At the LAK on r²SCAN geometries level, a Ga atom (neighbours O at 1.83, 1.91 and 2.01 Å; nearest metal Ga at 2.72 Å; 1.63 Å from the defect) with the most spin in its sphere at an O vacancy (charge +1; the missing O was bonded to 2 Ga and 1 Zn; nearest metals Ga at 1.6 Å, Ga at 1.8 Å, Zn at 2.5 Å, Ga at 3.0 Å and Zn at 3.3 Å) in amorphous Ga-Zn mixed oxide with a molar Ga-to-Zn ratio of 1:1 (remark: not checked against measurements; a learned potential made the glass; the isotropic part lacks core polarization; this form is never the stable one in HSE06) shows a ⁶⁹Ga isotropic hyperfine coupling constant of 2167 MHz, a principal hyperfine parameter Aii(⁶⁹Ga), smallest by absolute value of 2101 MHz, a gallium-69 principal hyperfine parameter A of intermediate magnitude of 2104 MHz and a principal ⁶⁹Ga hyperfine coupling constant of largest magnitude of 2297 MHz.
At the DFT-r2SCAN level, a Ga atom (neighbours O at 1.82, 1.84 and 1.88 Å; nearest metal In at 3.09 Å; 1.93 Å from the defect) with the most spin in its sphere at an O vacancy (charge +1; the missing O was bonded to 2 In and 2 Ga; nearest metals Ga at 1.9 Å, In at 2.1 Å, Ga at 2.5 Å, In at 2.6 Å and Ga at 3.4 Å) in InGaZnO4 (amorphous, low density, 5.53 g/cm³) (remark: not checked against measurements; a learned potential made the glass; this method's Ga and In couplings were 30 to 70% too small in two measured radicals; the isotropic part lacks core polarization; this form is never the stable one in HSE06) shows a ⁶⁹Ga isotropic hyperfine coupling constant of 1475 MHz, a principal hyperfine parameter Aii(⁶⁹Ga), smallest by absolute value of 1413 MHz, a gallium-69 principal hyperfine parameter A of intermediate magnitude of 1414 MHz and a principal ⁶⁹Ga hyperfine coupling constant of largest magnitude of 1598 MHz.
At the DFT-r2SCAN level, a Ga atom (neighbours O at 1.84, 1.87 and 1.88 Å; nearest metal Zn at 2.80 Å; 2.07 Å from the defect) with the most spin in its sphere at an O vacancy (charge +1; the missing O was bonded to 2 Ga and 1 Zn; nearest metals Zn at 1.9 Å, Ga at 2.1 Å, Ga at 2.3 Å, Ga at 3.5 Å and Zn at 3.8 Å) in amorphous Ga-Zn oxide (Ga:Zn = 2:1) (remark: not checked against measurements; a learned potential made the glass; this method's Ga and In couplings were 30 to 70% too small in two measured radicals; the isotropic part lacks core polarization; this form is never the stable one in HSE06) shows a ⁶⁹Ga isotropic hyperfine coupling constant of 1483 MHz, a principal hyperfine parameter Aii(⁶⁹Ga), smallest by absolute value of 1415 MHz, a gallium-69 principal hyperfine parameter A of intermediate magnitude of 1416 MHz and a principal ⁶⁹Ga hyperfine coupling constant of largest magnitude of 1618 MHz.
According to DFT-r2SCAN, a Ga atom (neighbours O at 1.81, 1.84, 1.87 and 1.88 Å; nearest metal Zn at 2.89 Å; 2.83 Å from the defect) at interstitial H (charge 0; as H on metal; nearest metals Zn at 1.7 Å, Zn at 1.7 Å, Ga at 2.8 Å, Zn at 2.8 Å and Zn at 3.1 Å) in amorphous multicomponent oxide with In, Ga and Zn cations in a mole ratio of 1:3:6 (remark: a learned potential made the glass; the structure isn't a minimum in HSE06; this method's Ga and In couplings were 30 to 70% too small in two measured radicals; the isotropic part lacks core polarization; this form is never the stable one in HSE06) has a ⁶⁹Ga isotropic hyperfine coupling constant of -31.5 MHz, a principal hyperfine parameter Aii(⁶⁹Ga), smallest by absolute value of -31.0 MHz, a gallium-69 principal hyperfine parameter A of intermediate magnitude of -31.5 MHz and a principal ⁶⁹Ga hyperfine coupling constant of largest magnitude of -32.2 MHz.
At the LAK on r²SCAN geometries level, a Ga atom (neighbours O at 1.82, 1.84 and 1.85 Å; nearest metal In at 2.96 Å; 2.19 Å from the defect) at an O vacancy holding one H (charge 0; as H on metal; the missing O was bonded to 2 In and 2 Ga; nearest metals In at 1.7 Å, Zn at 1.8 Å, Ga at 2.2 Å, Ga at 3.2 Å and Ga at 3.6 Å) in amorphous multicomponent oxide with In, Ga and Zn cations in a mole ratio of 2:3:1 (remark: not checked against measurements; a learned potential made the glass; it may ionize in a larger cell; the isotropic part lacks core polarization; this form is never the stable one in HSE06) shows a ⁶⁹Ga isotropic hyperfine coupling constant of 608 MHz, a principal hyperfine parameter Aii(⁶⁹Ga), smallest by absolute value of 558 MHz, a gallium-69 principal hyperfine parameter A of intermediate magnitude of 565 MHz and a principal ⁶⁹Ga hyperfine coupling constant of largest magnitude of 701 MHz.
At the LAK on r²SCAN geometries level, a Ga atom (neighbours O at 1.79, 1.83 and 1.88 Å; nearest metal Ga at 2.85 Å; 1.74 Å from the defect) at an O vacancy (charge +1; the missing O was bonded to 2 Ga; nearest metals Ga at 1.7 Å, Ga at 1.9 Å, Ga at 2.6 Å, In at 3.3 Å and In at 3.6 Å) in amorphous In-Ga mixed oxide with a molar In-to-Ga ratio of 1:2 (remark: not checked against measurements; a learned potential made the glass; the isotropic part lacks core polarization; this form is never the stable one in HSE06) shows a ⁶⁹Ga isotropic hyperfine coupling constant of 660 MHz, a principal hyperfine parameter Aii(⁶⁹Ga), smallest by absolute value of 602 MHz, a gallium-69 principal hyperfine parameter A of intermediate magnitude of 608 MHz and a principal ⁶⁹Ga hyperfine coupling constant of largest magnitude of 771 MHz.
At the HSE06 on r²SCAN geometries level, a Ga atom (neighbours O at 1.85, 1.85 and 1.89 Å; nearest metal Ga at 2.96 Å; 1.71 Å from the defect) with the most spin in its sphere at an O vacancy (charge +1; the missing O was bonded to 1 In and 2 Ga; nearest metals Ga at 1.7 Å, Ga at 2.2 Å, In at 2.5 Å, Ga at 3.1 Å and Ga at 3.4 Å) in amorphous multicomponent oxide with In, Ga and Zn cations in a mole ratio of 1:4:1 (remark: not checked against measurements; a learned potential made the glass; this method's Ga and In couplings were 30 to 70% too small in two measured radicals; the isotropic part lacks core polarization; this form is never the stable one in HSE06) shows a ⁶⁹Ga isotropic hyperfine coupling constant of 2588 MHz, a principal hyperfine parameter Aii(⁶⁹Ga), smallest by absolute value of 2511 MHz, a gallium-69 principal hyperfine parameter A of intermediate magnitude of 2515 MHz and a principal ⁶⁹Ga hyperfine coupling constant of largest magnitude of 2739 MHz.
At the DFT-r2SCAN level, a Ga atom (neighbours O at 1.81, 1.83 and 1.84 Å; nearest metal Ga at 3.16 Å; 1.81 Å from the defect) with the most spin in its sphere at an O vacancy (charge +1; the missing O was bonded to 1 Ga and 3 Zn; nearest metals Ga at 1.8 Å, Zn at 2.1 Å, Zn at 2.2 Å, Zn at 2.2 Å and In at 2.9 Å) in amorphous multicomponent oxide with In, Ga and Zn cations in a mole ratio of 1:1:2 (remark: not checked against measurements; a learned potential made the glass; it may ionize in a larger cell; this method's Ga and In couplings were 30 to 70% too small in two measured radicals; the isotropic part lacks core polarization; this form is never the stable one in HSE06) shows a ⁶⁹Ga isotropic hyperfine coupling constant of 939 MHz, a principal hyperfine parameter Aii(⁶⁹Ga), smallest by absolute value of 894 MHz, a gallium-69 principal hyperfine parameter A of intermediate magnitude of 899 MHz and a principal ⁶⁹Ga hyperfine coupling constant of largest magnitude of 1022 MHz.
According to HSE06 on r²SCAN geometries, a Ga atom (neighbours O at 1.82, 1.87 and 1.88 Å; nearest metal Zn at 2.85 Å; 1.79 Å from the defect) with the most spin in its sphere at an O vacancy (charge +1; the missing O was bonded to 1 Ga and 2 Zn; nearest metals Zn at 1.4 Å, Ga at 1.8 Å, Zn at 3.0 Å, Zn at 3.3 Å and Ga at 3.4 Å) in amorphous Ga-Zn oxide (Ga:Zn = 1:2) (remark: not checked against measurements; a learned potential made the glass; this method's Ga and In couplings were 30 to 70% too small in two measured radicals; the isotropic part lacks core polarization; this form is never the stable one in HSE06) has a ⁶⁹Ga isotropic hyperfine coupling constant of 1995 MHz, a principal hyperfine parameter Aii(⁶⁹Ga), smallest by absolute value of 1919 MHz, a gallium-69 principal hyperfine parameter A of intermediate magnitude of 1920 MHz and a principal ⁶⁹Ga hyperfine coupling constant of largest magnitude of 2147 MHz.
At the HSE06 on r²SCAN geometries level, a Ga atom (neighbours O at 1.88, 1.90, 1.97, 1.98 and 2.04 Å; nearest metal Ga at 2.89 Å; 2.86 Å from the defect) at interstitial H (charge 0; as H on metal; nearest metals Ga at 2.2 Å, Ga at 2.9 Å, In at 3.1 Å, Ga at 3.3 Å and Ga at 3.3 Å) in amorphous In-Ga mixed oxide with a molar In-to-Ga ratio of 1:5 (remark: a learned potential made the glass; the structure isn't a minimum in HSE06; this method's Ga and In couplings were 30 to 70% too small in two measured radicals; the isotropic part lacks core polarization; this form is never the stable one in HSE06) shows a ⁶⁹Ga isotropic hyperfine coupling constant of -12.2 MHz, a principal hyperfine parameter Aii(⁶⁹Ga), smallest by absolute value of -11.4 MHz, a gallium-69 principal hyperfine parameter A of intermediate magnitude of -12.5 MHz and a principal ⁶⁹Ga hyperfine coupling constant of largest magnitude of -12.6 MHz.
According to DFT-r2SCAN, a Ga atom (neighbours O at 1.82, 1.82 and 1.83 Å; nearest metal Ga at 2.90 Å; 1.79 Å from the defect) at an O vacancy (charge +1; the missing O was bonded to 2 Ga and 1 Zn; nearest metals Ga at 1.8 Å, Ga at 2.0 Å, Zn at 2.6 Å, Zn at 3.0 Å and Zn at 3.4 Å) in amorphous Ga-Zn oxide (Ga:Zn = 1:5) (remark: not checked against measurements; a learned potential made the glass; this method's Ga and In couplings were 30 to 70% too small in two measured radicals; the isotropic part lacks core polarization; this form is never the stable one in HSE06) has a ⁶⁹Ga isotropic hyperfine coupling constant of 551 MHz, a principal hyperfine parameter Aii(⁶⁹Ga), smallest by absolute value of 504 MHz, a gallium-69 principal hyperfine parameter A of intermediate magnitude of 507 MHz and a principal ⁶⁹Ga hyperfine coupling constant of largest magnitude of 642 MHz.
According to LAK on r²SCAN geometries, a Ga atom (neighbours O at 1.84, 1.87, 1.91, 2.05 and 2.08 Å; nearest metal Ga at 2.97 Å; 3.73 Å from the defect) at an O vacancy (charge +1; the missing O was bonded to 3 Ga; nearest metals Ga at 1.7 Å, Ga at 1.7 Å, Ga at 1.8 Å, Ga at 3.7 Å and Ga at 3.7 Å) in amorphous Ga2O3 (remark: not checked against measurements; a learned potential made the glass; the isotropic part lacks core polarization; this form is never the stable one in HSE06) has a ⁶⁹Ga isotropic hyperfine coupling constant of 42.6 MHz, a principal hyperfine parameter Aii(⁶⁹Ga), smallest by absolute value of 38.1 MHz, a gallium-69 principal hyperfine parameter A of intermediate magnitude of 38.3 MHz and a principal ⁶⁹Ga hyperfine coupling constant of largest magnitude of 51.3 MHz.
At the HSE06 on r²SCAN geometries level, a Ga atom (neighbours O at 1.87, 1.89, 1.91 and 1.94 Å; nearest metal Zn at 3.16 Å; 1.93 Å from the defect) at an O vacancy (charge +1; the missing O was bonded to 2 Ga and 2 Zn; nearest metals Ga at 1.8 Å, Ga at 1.9 Å, Zn at 2.5 Å, Zn at 2.7 Å and Zn at 3.3 Å) in amorphous multicomponent oxide with In, Ga and Zn cations in a mole ratio of 1:1:4 (remark: not checked against measurements; a learned potential made the glass; it may ionize in a larger cell; this method's Ga and In couplings were 30 to 70% too small in two measured radicals; the isotropic part lacks core polarization; this form is never the stable one in HSE06) shows a ⁶⁹Ga isotropic hyperfine coupling constant of 171 MHz, a principal hyperfine parameter Aii(⁶⁹Ga), smallest by absolute value of 163 MHz, a gallium-69 principal hyperfine parameter A of intermediate magnitude of 163 MHz and a principal ⁶⁹Ga hyperfine coupling constant of largest magnitude of 187 MHz.
According to LAK on r²SCAN geometries, a Ga atom (neighbours O at 1.85, 1.88, 1.90 and 2.28 Å; nearest metal Ga at 2.91 Å; 4.4 Å from the defect) with the most spin in its sphere at an O vacancy holding one H (charge 0; as H on metal; the missing O was bonded to 3 Ga; nearest metals Ga at 1.8 Å, Ga at 1.9 Å, Ga at 2.3 Å, Ga at 2.9 Å and Ga at 3.3 Å) in amorphous Ga-Zn mixed oxide with a molar Ga-to-Zn ratio of 5:1 (remark: not checked against measurements; a learned potential made the glass; the isotropic part lacks core polarization; this form is never the stable one in HSE06) has a ⁶⁹Ga isotropic hyperfine coupling constant of 1669 MHz, a principal hyperfine parameter Aii(⁶⁹Ga), smallest by absolute value of 1601 MHz, a gallium-69 principal hyperfine parameter A of intermediate magnitude of 1602 MHz and a principal ⁶⁹Ga hyperfine coupling constant of largest magnitude of 1802 MHz.
According to HSE06 on r²SCAN geometries, a Ga atom (neighbours O at 1.80, 1.82 and 1.86 Å; nearest metal Zn at 3.03 Å; 1.72 Å from the defect) with the most spin in its sphere at an O vacancy (charge +1; the missing O was bonded to 1 In, 1 Ga and 2 Zn; nearest metals Ga at 1.7 Å, Zn at 1.8 Å, Zn at 2.0 Å, In at 2.6 Å and Zn at 3.3 Å) in amorphous multicomponent oxide with In, Ga and Zn cations in a mole ratio of 5:1:6 (remark: not checked against measurements; a learned potential made the glass; this method's Ga and In couplings were 30 to 70% too small in two measured radicals; the isotropic part lacks core polarization; this form is never the stable one in HSE06) has a ⁶⁹Ga isotropic hyperfine coupling constant of 599 MHz, a principal hyperfine parameter Aii(⁶⁹Ga), smallest by absolute value of 550 MHz, a gallium-69 principal hyperfine parameter A of intermediate magnitude of 551 MHz and a principal ⁶⁹Ga hyperfine coupling constant of largest magnitude of 695 MHz.
At the HSE06 on r²SCAN geometries level, a Ga atom (neighbours O at 1.83, 1.83 and 1.86 Å; nearest metal In at 2.78 Å; 1.79 Å from the defect) with the most spin in its sphere at an O vacancy (charge +1; the missing O was bonded to 1 In, 1 Ga and 2 Zn; nearest metals Ga at 1.8 Å, In at 2.0 Å, Zn at 2.6 Å, Zn at 2.8 Å and Zn at 2.9 Å) in amorphous multicomponent oxide with In, Ga and Zn cations in a mole ratio of 3:1:2 (remark: not checked against measurements; a learned potential made the glass; the structure isn't a minimum in HSE06; this method's Ga and In couplings were 30 to 70% too small in two measured radicals; the isotropic part lacks core polarization; this form is never the stable one in HSE06) shows a ⁶⁹Ga isotropic hyperfine coupling constant of 1343 MHz, a principal hyperfine parameter Aii(⁶⁹Ga), smallest by absolute value of 1275 MHz, a gallium-69 principal hyperfine parameter A of intermediate magnitude of 1277 MHz and a principal ⁶⁹Ga hyperfine coupling constant of largest magnitude of 1476 MHz.
At the DFT-r2SCAN level, a Ga atom (neighbours O at 1.83, 1.85 and 1.86 Å; nearest metal Ga at 3.02 Å; 1.81 Å from the defect) at an O vacancy (charge +1; the missing O was bonded to 2 Ga and 1 Zn; nearest metals Ga at 1.8 Å, Ga at 1.9 Å, Zn at 2.7 Å, Ga at 3.5 Å and Zn at 3.6 Å) in amorphous multicomponent oxide with In, Ga and Zn cations in a mole ratio of 1:3:2 (remark: not checked against measurements; a learned potential made the glass; this method's Ga and In couplings were 30 to 70% too small in two measured radicals; the isotropic part lacks core polarization; this form is never the stable one in HSE06) shows a ⁶⁹Ga isotropic hyperfine coupling constant of 816 MHz, a principal hyperfine parameter Aii(⁶⁹Ga), smallest by absolute value of 763 MHz, a gallium-69 principal hyperfine parameter A of intermediate magnitude of 765 MHz and a principal ⁶⁹Ga hyperfine coupling constant of largest magnitude of 919 MHz.
At the DFT-r2SCAN level, a Ga atom (neighbours O at 1.84, 1.88, 1.90 and 2.08 Å; nearest metal Ga at 2.85 Å; 2.0 Å from the defect) at an O vacancy (charge +1; the missing O was bonded to 1 In and 2 Ga; nearest metals Ga at 1.7 Å, Ga at 2.0 Å, In at 2.3 Å, In at 3.5 Å and In at 3.5 Å) in amorphous In-Ga mixed oxide with a molar In-to-Ga ratio of 1:1 (remark: not checked against measurements; a learned potential made the glass; this method's Ga and In couplings were 30 to 70% too small in two measured radicals; the isotropic part lacks core polarization; this form is never the stable one in HSE06) shows a ⁶⁹Ga isotropic hyperfine coupling constant of 775 MHz, a principal hyperfine parameter Aii(⁶⁹Ga), smallest by absolute value of 740 MHz, a gallium-69 principal hyperfine parameter A of intermediate magnitude of 743 MHz and a principal ⁶⁹Ga hyperfine coupling constant of largest magnitude of 842 MHz.
According to LAK on r²SCAN geometries, a Ga atom (neighbours O at 1.83, 1.83, 1.84 and 1.86 Å; nearest metal Zn at 3.09 Å; 4.48 Å from the defect) at an O vacancy (charge +1; the missing O was bonded to 3 Ga; nearest metals Ga at 1.8 Å, Ga at 1.8 Å, Ga at 2.4 Å, Ga at 3.3 Å and Zn at 3.4 Å) in amorphous multicomponent oxide with In, Ga and Zn cations in a mole ratio of 1:2:1 (remark: not checked against measurements; a learned potential made the glass; the isotropic part lacks core polarization; this form is never the stable one in HSE06) has a ⁶⁹Ga isotropic hyperfine coupling constant of 22.0 MHz, a principal hyperfine parameter Aii(⁶⁹Ga), smallest by absolute value of 20.4 MHz, a gallium-69 principal hyperfine parameter A of intermediate magnitude of 20.5 MHz and a principal ⁶⁹Ga hyperfine coupling constant of largest magnitude of 25.0 MHz.